Computed values

Ti8C2N3 (R-3m), double counting: following, bands: r2scan, kelvin: 600, wavelength: 5000 / r²SCAN+DMFT at 600 K with no U on the anions / energy gap of the paramagnetic phase in the DMFT optical-response calculation: 0.0 eV / 5000 nm optical reflectivity within DMFT: 85 % / DMFT absorption coefficient at 5000 nm: 27.1 per μm / DMFT optical conductivity integrated up to 0.5 eV, normalized to the band-structure value: 95 % / DMFT solar absorptance of a flat surface: 46.3 % / DMFT luminous transmittance of a 10 nm thick metallic film: 27 %
TaZrB4 (P6/mmm) / r²SCAN / principal plasma energy ratio ħω_p,mid/ħω_p,max: 1 / planar-surface αs: 34 % / luminous transmittance in daylight (10 nm film): 30 % / quasi-static Q_LSPR (−ε1/ε2) at 633 nm: 0.42 / power reflection coefficient at 633 nm: 59 % / reflectivity difference ΔR between polarisations at λ = 633 nm: 3 points
Li5Ti8O16 (P1) / r²SCAN+rVV10 / mean atomic volume: 9.5 Å3/atom
GaBi4Te7 (P-3m1) / r²SCAN+rVV10 / transport spin polarisation Pt (negative for minority spin): 0.00 % / rms Fermi velocity: 1.94 10⁵ m/s / ωp,min over all directions: 0.95 eV / bulk resistivity times mean free path, ρ0λ: 76.7 10⁻¹⁶ Ω m² / minimum ρλ over the transport axes: 68.1 10⁻¹⁶ Ω m² / ρ × λ (worst-case axis): 102.4 10⁻¹⁶ Ω m²
TmOI (P4/nmm) / r²SCAN+D4 / shear modulus: 24 GPa / modulus of elasticity in tension: 59 GPa
Sr3BO3As (P6_3/mmc) / r²SCAN+rVV10 / theoretical density: 4.25 g/cm3 / formation energy ΔEcp relative to the most competing phases: -49 meV/atom / cohesive energy per atom: 5.61 eV per atom
BaSi4O9 (P321) / r²SCAN, quasi-harmonic to first order / r²SCAN orientation-averaged coefficient of linear thermal expansion at 300 K: 4.6 ×10⁻⁶ K⁻¹ / r²SCAN mean coefficient of linear thermal expansion (CLTE) between 300 and 1000 K: 6.0 ×10⁻⁶ K⁻¹ / r2SCAN-calculated mean Grüneisen constant at 300 K: 0.76 / r2SCAN thermal pressure coefficient at 300 K: 1.65 MPa/K
BiNiO5As (P-1), temperature: 300, mass of: Bi, mass: 59.0 / Boltzmann equation in r²SCAN, with Bi's mass set to 59 (remark: without scattering by spins) / κl,b (300 K, BTE, r2SCAN, mass substitution on one element): 5.27 W m⁻¹ K⁻¹ / c-axis lattice thermal conductivity at 300 K from the Boltzmann transport equation in r2SCAN with the atomic mass of one element altered: 5.72 W m⁻¹ K⁻¹
GaMg6Ge2 (Immm), wavelength: 1240, thickness: 10 / r²SCAN+rVV10, from the optical spectrum / ħω_p (Drude): 3.31 eV
ScMgCsSe3 (Cmcm) / r²SCAN / shear modulus: 18 GPa / modulus of elasticity in tension: 44 GPa
AlCuZr4 (I422), (332)-oriented surface / r²SCAN / surface energy per unit area: 1.83 J/m^2
Sc4SiSe3 (I4/mmm) / r²SCAN / theoretical density: 4.52 g/cm3 / formation energy ΔEcp relative to the most competing phases: 2 meV/atom / cohesive energy per atom: 5.16 eV per atom / DOS at EF: 0.41 per eV per atom